Calculated properties

Compound  System  Theory  Remark  Smallest-magnitude principal value of the ²⁹Si hyperfine tensor [MHz]  ²⁹Si A-tensor principal component of second-largest magnitude [MHz]  Largest-magnitude principal value of the ²⁹Si hyperfine tensor [MHz]
4H-SiC  defect pair of a P substitutional on C and a B substitutional on C, 4H polytype, charge +1, spin 1/2, on the quasi-cubic site of C and the quasi-cubic site of C, about C1 symmetry, nucleus: Si with 4 C at 1.88 to 1.90 Å, 4.76 Å from the atom with the most spin  HSE06  the isotropic part lacks core polarization  -2.66  -3.14  -12.2